BeAl2GeO6 [Pnma] by DFT-r2SCAN -> density 4.54 g/cm³, cohesive energy 5.99 eV/atom